First-principles data

Calculations on CH₂C(C)CH₂* → CH₂C(C)CH* + H* on Mo(111) with rev-vdW-DF2 (remark: this method missed its lab check) yield a forward barrier E_a,fwd, referenced to the adsorbed reactant of 0.49 eV. Calculations on CH₃CH₂I* → CH₃CHI* + H* on Cu(111) with rev-vdW-DF2 (remark: this method missed its lab check) yield a forward barrier E_a,fwd, referenced to the adsorbed reactant of 1.50 eV and a transition-state level on the energy profile, with the gas-phase reactant as zero of 0.83 eV. With r2SCAN+rVV10//rev-vdW-DF2, we obtain for the reaction SiI2CH2CHCH2* → CH2CHCH2* + SiI2* on Si-terminated CoSi2(111) (remark: the same calculation in rev-vdW-DF2 missed its lab check) a forward barrier E_a,fwd, referenced to the adsorbed reactant of 0.83 eV. Calculations on the elementary step CHNH₂* + * → NH₂* + CH* on Rh(111) with optB88-vdW//rev-vdW-DF2 (remark: the same calculation in rev-vdW-DF2 missed its lab check) yield a forward barrier E_a,fwd, referenced to the adsorbed reactant of 1.02 eV.